Simulation summary

Formula & Symmetry & Method & Result \\
\hline
Y4Mo4O11 & Pbam & TASK & theoretical min. direct gap minus E_g (TASK mGGA) 0.00 eV \\
Mg2TeO5 & C2/c & r2SCAN+rVV10 & total magnetic moment per atom 0.00 Bohr magnetons per atom \\